Calculations on the aqueous cleavage of the Al-N bond of Al(OH)2(H2O)-NHAl(OH)2(H2O) (a cluster model of AlN) by acetic acid (3 further explicit waters, etchant at 1 mol/L, a path on which the metal first binds the new group) with ωB97M-V/C-PCM//B3LYP-D4 (remark: this method missed its lab check; the change with temperature is unreliable; the metal has fewer neighbors than in many solids, so may react far more easily than its film; the metal may hold too few waters; ωB97M-V's barriers on metals are below measured ones; forms with a further bridge, which can be much lower, were left out) yield a log10 of the Eyring rate constant per bond (s⁻¹) at 80 °C and 1 M etchant of 5.6.